According to r2SCAN on HSE06 geometries, an O_i-Zn_Si pair in Si-I (charge -1, spin 1/2, about Cs symmetry, nucleus: Si with 1 O at 1.63 Å, 2 Si at 2.32 Å and 1 Zn at 2.48 Å, with the most spin) (remark: the isotropic part lacks core polarization) has an isotropic hyperfine constant a(²⁹Si) of -250 MHz and an anisotropic part b of the silicon-29 hyperfine interaction (where A∥ = a + 2b) of -33.2 MHz.